amorphous Se62Te22Ge16 by r2SCAN+rVV10 (remark: a learned potential made the glass) -> ε_static 12.6
amorphous Si0.94Al0.06O0.16N1.2 by r2SCAN (remark: a learned potential made the glass) -> static k value 7.684
amorphous Ge20Se80 by r2SCAN (remark: a learned potential made the glass) -> static k value 7.441
amorphous La2O3/HfO2-doped ZrO2 (8.7 mol% La2O3 and 8.7 mol% HfO2) by r2SCAN (remark: a learned potential made the glass) -> static k value 23.735
amorphous Zr50La34Ge16 oxide by r2SCAN (remark: a learned potential made the glass) -> static k value 21.311
amorphous Si0.8Ti0.2O2 by r2SCAN (remark: a learned potential made the glass) -> static k value 5.179
amorphous HfO2-La2O3-Sc2O3 (20.6 mol% La2O3 and 4.4 mol% Sc2O3, balance HfO2) by r2SCAN (remark: a learned potential made the glass) -> static k value 20.674
amorphous Se67Te18Ge15 by r2SCAN+rVV10 (remark: a learned potential made the glass) -> ε_static 13.1
amorphous C30Si27N25B18 at 2.286 g/cm³ by r2SCAN (remark: a learned potential made the glass) -> static k value 8.806
amorphous Hf0.83Si0.17O2 by r2SCAN (remark: a learned potential made the glass) -> static k value 16.151
amorphous Si0.39C0.43N0.18 (density 2.708 g/cm³) by r2SCAN (remark: a learned potential made the glass) -> static k value 11.720
amorphous Se67Ge16Si11P6 by r2SCAN (remark: a learned potential made the glass) -> static k value 6.975
amorphous Hf92Ta8 oxide by r2SCAN (remark: a learned potential made the glass) -> static k value 21.042
amorphous Ge15In13Se72 by r2SCAN (remark: a learned potential made the glass) -> static k value 10.908
amorphous In42Ga32Sn26 oxide by r2SCAN (remark: a learned potential made the glass) -> static k value 15.011
amorphous In0.52Zn0.36Sn0.12O1.38 by r2SCAN (remark: a learned potential made the glass) -> static k value 14.981
amorphous Se53Te17Sb16Ge14 by r2SCAN (remark: a learned potential made the glass) -> static k value 17.426
amorphous SnO2-Ga2O3-WO3 (21.2 mol% Ga2O3 and 17 mol% WO3, balance SnO2) by r2SCAN (remark: a learned potential made the glass) -> static k value 13.391
amorphous Al2O3-GeO2 (49.6 mol% GeO2, balance Al2O3) by r2SCAN (remark: a learned potential made the glass) -> static k value 9.135
amorphous S50Se39Si11 by r2SCAN (remark: a learned potential made the glass) -> static k value 5.502
amorphous TiO2/Al2O3-doped ZrO2 (11.7 mol% TiO2 and 6.4 mol% Al2O3) by r2SCAN (remark: a learned potential made the glass) -> static k value 21.556
amorphous Si0.58La0.25Al0.17O0.8N0.66 by r2SCAN (remark: a learned potential made the glass) -> static k value 13.320
amorphous B0.47N0.3H0.23 (density 2.021 g/cm³) by r2SCAN (remark: a learned potential made the glass) -> static k value 6.012
amorphous Hf0.52Si0.48O0.86N0.76 by r2SCAN (remark: a learned potential made the glass) -> static k value 13.343